crystal & symmetry & system & method & result \\
\hline
monoclinic Zr6As2O & #12 & N interstitial defect (N_i) & PBEsol & binding energy of an extra nitrogen atom to the host lattice 4.19 eV; ΔV on adding one N atom 0.8 Å³; net spin moment change of the simulation cell after inserting one nitrogen atom 0.00 μ_B \\
orthorhombic MoRh2 & #62 & - & r2SCAN & calculated density 11.76 g/cm³; energy relative to competing phases -18 meV per atom; E_coh 5.76 eV/atom; DOS at the Fermi level 0.62 per eV per atom \\